{"formula": "gaseous Ni(CO)3(thf)", "case": "name: tricarbonyl(tetrahydrofuran)nickel", "xc": "binary-encounter-Bethe (BEB) theory on Hartree-Fock orbitals with an ωB97M-V threshold", "remark": "not checked against measurements; its ionization threshold is unsure; Hartree-Fock's electronic state may differ from DFT's", "σ_ion (total, electron impact, 8 eV) [Å²]": 0.0565, "σ_ion (total, electron impact, 10 eV) [Å²]": 0.247, "σ_ion (total, electron impact, 12 eV) [Å²]": 0.586, "σ_ion (total, electron impact, 15 eV) [Å²]": 1.57, "σ_ion (total, electron impact, 20 eV) [Å²]": 4.81, "σ_ion (total, electron impact, 30 eV) [Å²]": 11.5}
{"formula": "unsupported w-GaN(11-20) film (P6_3mc, 16 cation layers)", "case": "bare", "xc": "r2SCAN+rVV10", "remark": "not checked against measurements", "mean nearest-neighbor cation–anion distance in cation layer 7 from the surface (two-face average) [Å]": 1.948, "mean nearest-neighbor cation–anion distance in cation layer 8 from the surface (two-face average) [Å]": 1.948}
{"formula": "amorphous In2O3 (a-In2O3)", "case": "O atom (bonded to 4 In; 3.28 Å from the defect) at an O vacancy holding two H (charge 0; as two H on metals; the missing O was bonded to 4 In; nearest metals In at 2.1 Å, In at 2.4 Å, In at 2.7 Å, In at 2.8 Å and In at 3.5 Å)", "xc": "HSE06 on r2SCAN geometries", "remark": "such values missed their lab check; a learned potential made the glass; includes a lasting rearrangement of the glass", "NQCC C_Q for ¹⁷O [MHz]": -2.30}
{"formula": "reaction H2O2 + SiHF2(OH) → H2O + SiF2(OH)2 in aqueous solution", "case": "undissociated molecules at 1 mol/L in pure water, no explicit solvent", "xc": "LC-ωPBE-D3(BJ)/SMD//B3LYP-D4", "remark": "checked against only a few measurements", "free energy of reaction ΔGr (T = 25 °C) [kJ mol⁻¹]": -444.1}
{"formula": "gas-phase reaction WF6 + cyclo[OSiH2OSiH2] → W(OSiH2OSiH2F)F5", "case": "second reactant: a molecular model of a siloxane ring of two Si; surface modeled: silica", "xc": "CCSD(T)//ωB97X-D3(BJ)", "remark": "not checked against measurements; its basis overbinds saddles with such heavy atoms, so the barrier is probably too low", "enthalpy barrier at 298 K with respect to the free reactants on the singlet potential energy surface [kJ mol⁻¹]": -10.1}
{"formula": "splitting of Zn(C2H5)Cl* into co-products ZnCl* and C2H5* on the (0001) face of cobalt", "xc": "harmonic transition-state theory on optB88-vdW//rev-vdW-DF2", "remark": "the same calculation in rev-vdW-DF2 missed its lab check on barriers; only an estimate, as no saddle converged; a reactant or product has no intact minimum", "log10 of the reverse reaction rate per site in s⁻¹ at unit coverages and 300 °C": 6.3}
{"formula": "otherwise clean Ge(001)-(2×1) surface", "case": "reaction SiH2* → SiH* + H* (decomposition of an adsorbed fragment; the group's H moves to a surface Ge atom that is bonded to its site) bridging neighbouring atoms of two dimers in one row (Ge and Sn), 2.56 nm² cell", "xc": "HSE06-D3(BJ)//r2SCAN+rVV10", "remark": "r2SCAN+rVV10 missed its lab check on barriers; the surface rearranged as it relaxed", "energy barrier measured from the start of the path [eV]": 0.98}
{"formula": "bare ruthenium(0001)", "case": "H2 adsorbed on a full inhibitor layer of aniline (bound by aniline → C6H6N* + ½ H2; 1.9 per nm²), 1.57 nm² cell, gas at 10 Pa", "xc": "transition-state theory on rev-vdW-DF2//r2SCAN+rVV10", "remark": "r2SCAN+rVV10 missed its lab check on layers' densities and losses", "log10(equilibrium coverage) of the molecularly adsorbed species at 250 °C, as a fraction of sites and with reactions neglected": -6.7}